DFT results

La on Si's site with added H near the interface of nitrided SiO2 on the polar faces of 4H-SiC (2.9 Å into the 4H-SiC from interface 1, the Si face, (0001), of 4H-SiC against nitrided SiO2) was studied in HSE06 (remark: one site in one model), where its integrated spin density in charge state -1 equals 1 Bohr magnetons and its largest atomic Hirshfeld spin population, on Si, charge state -1 equals 0.49 Bohr magnetons.